Simulation summary

elementary step BN(C(CH3)(NCH3))(CH3)* → B* + Me-amd* over Ru(10-15), Me-amd: N,N'-dimethylacetamidinate | optB88-vdW//rev-vdW-DF2 (remark: not checked against measurements) | reaction energy at infinite separation of the adsorbed species 0.09 eV